Calculated properties

## six-coordinated surface site of ScF3(100), ligand transfer F* + TiCl4 → Cl* + TiFCl3, which hands Cl to a top Sc atom (originally bonded to 6 F), 1.62 nm² cell
r2SCAN+rVV10 results
TS Bader partial charge on the reacting Sc atom: 2.27 e
TS Bader partial charge on the reacting F atom: -0.67 e
TS Bader partial charge on the reacting Ti atom: 2.13 e
TS Bader partial charge on the reacting Cl atom: -0.72 e